First-principles data

OH-terminated α-cristobalite SiO$_{2}$(101) with 4.9 single Si-OH groups per nm², band of the symmetric Si-N stretch of N bonded to two C and Si (mixed with the Si-C stretch of CH3 bonded to Si; symmetric N-C stretch of CH3 bonded to N; one mode per cell) at the reacting site after the step O-H* + SiMe2(NMe2)2 → O-SiMe(NMe2)2* + CH4, 1.6 nm² surface cell / rev-vdW-DF2 (remark: such values missed their lab check in r2SCAN+rVV10; the product may have lower forms; less sure, as it couples to atoms that were held) / ν̃_harm: 555 cm⁻¹